First-principles data

With HSE06 ΔSCF, we obtain for a Si atom (bonded to 1 O at 1.64 Å and 3 Si at 2.33 to 2.35 Å; 2.9 Å from the defect's centre; 2.4 Å into the Si from the interface) at a regular Si-Si bond with added F (charge 0; spin moment 1 μB; 0.5 Å into the Si from the interface) in a stack of atomistic model 3 of SiO2 on the (001) surface of silicon (remark: atoms' shifts narrowly missed their lab check; one small model of the interface; the mean of any spin-split line; the passivant doesn't stay bonded at the defect; the named bond stays whole, and another breaks; the frozen core made Si's shifts 12% too large in test molecules) a ΔE_B(Si 2p) relative to the same atom in the defect-free system of 0.05 eV.
Calculations on interstitial Mg in diamond cubic Si (Fd-3m) (charge +2, atom: Si with 4 Si at 2.34 to 2.44 Å and 1 Mg at 2.50 Å, 2.5 Å from the defect) with r2SCAN ΔSCF (remark: such values missed their lab check; one k-point can split like atoms by about 0.3 eV; the frozen core may make Si's shifts 10 to 20% too large) yield a Si 2p core-level shift relative to the perfect crystal of 0.99 eV, an initial-state term of ΔE_B(Si 2p) (defective minus perfect crystal) of 1.06 eV and a screening contribution to the Si 2p binding-energy shift with respect to the pristine crystal of -0.07 eV.